TaPt3Zn2 in P4/mmm | PET-OMat-S (machine-learned potential) | energy of formation: -0.61 eV per atom
orthorhombic CaPdCu in Imma, No. 74 | PET-OMat-S (machine-learned potential) | energy of formation: -0.51 eV per atom
monoclinic Ag₂ScGaSe₂Te₂ in C2, No. 5 | PET-MAD-S 1.6 (machine-learned potential) | energy of formation: -0.69 eV per atom
Zn2LaCu in F-43m | PBEsol | energy of formation: -0.16 eV per atom
tetragonal VMo₃Cu₄Al₄ in I4mm, No. 107 | r2SCAN | energy of formation: -0.19 eV per atom
Sn3AsO4F3 in R3 | LDA (remark: doubtful: it includes the strain energy of another functional's geometry) | energy of formation: -1.85 eV per atom
monoclinic VPd₂Ni₂ in C2/m, No. 12 | HSE06 | energy of formation: -0.10 eV per atom
rhombohedral Ga₃Al₂N₄Sb in R3m, No. 160 | r2SCAN+D3(BJ) (remark: doubtful: it includes the strain energy of another functional's geometry) | energy of formation: -0.85 eV per atom